First-principles data

1. ordered Ge₀.₅Sn₀.₅O₂ (P2/c): hybrid DFT (HSE06) calculated bandgap 3.47 eV
2. SnSTe (P6₃mc): HSE06+D3(BJ) volume 25.3 Å³/atom
3. CsLuSe2 (P-3m1): DFT-PBEsol volume 30.4 Å³/atom
4. CaRhSn₅ (P4/mmm): OFR2 volume 23.7 Å³/atom
5. TiMoNi (I4mm): DFT (r2SCAN) (ρλ)_ab 10.25 10⁻¹⁶ Ω m², ρ × λ parallel to the c axis 16.53 10⁻¹⁶ Ω m²
6. AgCu (I4₁/amd): DFT-PBEsol (remark: without LO-TO splitting) top zone-centre optical mode 210 cm-1
7. Au₃Sn (P6₃/mmc): DFT-PBEsol N(E) within ~0.2 eV of EF 0.300 states/eV per atom
8. Cd₂HgZn₃Te₆ (P3m1): vdW-DF-C09 volume 30.9 Å³/atom
9. Ca₄MgTe₅ (Immm), +1% biaxial strain parallel to (001): DFT-PBEsol (remark: without LO-TO splitting) top zone-centre optical mode 213 cm-1
10. Ca₃SbBr₃ (Pm-3m): MACE-MPA-0 (machine-learned potential) longitudinal acoustic velocity (polycrystalline average) 4.219 km/s, aggregate shear-wave velocity VS 2.482 km/s, Debye temperature ΘD from the average sound velocity 255.5 K
11. TaAgCu₄ (F-43m): DFT-PBEsol N(E) within ~0.2 eV of EF 0.256 states/eV per atom, Hill shear modulus 87.56 GPa, Young's modulus (Voigt–Reuss–Hill average) 227.1 GPa, elastic constant C11 283.8 GPa, elastic constant C12 137.1 GPa, elastic constant C44 98.60 GPa
12. ordered Sn₀.₂₅Ge₀.₁₂₅Si₀.₆₂₅ (P-42m), +4.5% strain along [110], no Poisson relaxation: PET-MAD-S 1.6 (machine-learned potential) strain energy Es 17.99 meV/atom, axial stress under uniaxial loading (tensile positive) 5.293 GPa